Task: estimate the HSEsol result for monoclinic GeTiO₄ [P2₁].
Answer: theoretical direct band gap 6.093 eV

Task: estimate the DFT (r2SCAN) result for orthorhombic RuAsP [Pmn2₁] (-2.25% uniaxial strain along [001]).
Answer: theoretical direct band gap 1.005 eV

Task: estimate the r2SCAN0 result for hexagonal calcium monotelluride (CaTe) [P6₃/mmc].
Answer: theoretical direct band gap 4.071 eV

Q: What does PBE0@PBE give for hexagonal zinc monoselenide?
A: The theoretical direct band gap is 2.878 eV.
Measurements on it find a band gap of 2.83 eV (wurtzite, 300 K, direct).

Q: What does GW (G₀W₀@PBE) give for monoclinic ZrGeSi₂O₈ [C2/m] (+0.8% biaxial strain in the (001) plane)?
A: The theoretical direct band gap is 4.927 eV.

Task: estimate the PBEsol+D3(BJ) result for wurtzite zinc monosulfide [P6₃mc].
Answer: theoretical direct band gap 2.072 eV
Experiment gives it a band gap of 3.91 eV (2H, 2 K, gap at Gamma).

Q: What does hybrid DFT (HSE06) give for a two-dimensional structure of gallium chloride (GaCl₃)?
A: The theoretical direct band gap is 5.572 eV.

Q: What does DFT (PBEsol) give for a sheet of Sc2In2SeTe5?
A: The theoretical direct band gap is 0.312 eV.